Crystal, Symmetry, System, Method, Work function Φ [eV]
AsBiSr, Cmcm, "(001) facet, 4.3 Å slab", optB88-vdW, 4.1
PdSc₂Zn₆, C2/m, "(110) facet, 9.5 Å slab", r2SCAN, 3.5